First-principles data

Crystal & System & Method & Remark & Result \\
\hline
hexafluorobutadiene adsorbed on hydroxylated α-Al2O3(0001), with 15.3 bridging OH per nm² & coverage 0.73 per nm², intact & r²SCAN+rVV10 & - & O-H(surf)···F hydrogen bond length (shortest, H···F) 2.15 Å \\
acetylacetone (enol) adsorbed on amorphous SiO2 with 2.1 OSiMe3 and 2.1 OH per nm² & adsorbed as the whole molecule, 0.69 per square nanometre & r²SCAN+rVV10 & one small patch, and a learned potential made the glass; the surface is metastable, as it has a lower form; at best metastable, as a reacted form is lower in r2SCAN+rVV10 & O-H(surf)···O hydrogen bond length (shortest, H···O) 1.67 Å; maximum change in O–H bond length upon adsorption -0.018 Å; maximum change in C–O bond length upon adsorption 0.012 Å \\
Sn(NMe2)4 adsorbed on β-Si3N4(0001) with 6.0 OH and 6.0 NH per nm² & adsorbed as the whole molecule, 0.67 per square nanometre & r²SCAN+rVV10 & the surface is metastable, as it has a lower form & O-H(surf)···N hydrogen bond length (shortest, H···N) 1.62 Å; maximum change in Sn–N bond length upon adsorption 0.053 Å; maximum change in C–N bond length upon adsorption 0.022 Å \\
Co(CO)3(NO) adsorbed on Si(100)-(2×1), with one OH and one H on each dimer, and every OH on the same side of the row & coverage 0.85 per nm², intact & r²SCAN+rVV10 & at best metastable, as a reacted form is lower in r2SCAN+rVV10 & O-H(surf)···O hydrogen bond length (shortest, H···O) 2.10 Å \\